Simulation summary

Crystal & Space group & Functional & Remark & Lowest zone-centre optic mode frequency (negative when imaginary) [cm-1] \\
\hline
Y3MnAl3Si2 & P-62m, #189 & PBEsol & not the ground state & 130.7 \\